Computed values

Formula  System  Theory  Remark  Surface energy per unit area [J/m²]
TiSi2-type TiGe$_2$(100) surface  3.7 Å slab  BLYP  doubtful: it includes the strain energy of another functional's geometry  0.84